alpha-cristobalite SiO2 (101) surface carrying 4.9 × 10¹⁴ single silanols/cm², band of the bend of OH bonded to Hf and Si (the higher in wavenumber of 2 such; one mode per cell) at the reacting site after the step O-Hf(C5H5)(OH)2* + H2O → O-Hf(OH)3* + CpH (earlier: HfCp(NMe2)3 binds at O-H and loses NMe2 as HNMe2, then H2O replaces the grafted group's NMe2 with OH, releasing HNMe2 (twice)), 1.6 nm² surface cell by r2SCAN+rVV10 (remark: not checked against measurements; the product may have lower forms) → infrared intensity per cell for polarization perpendicular to the surface 220 km/mol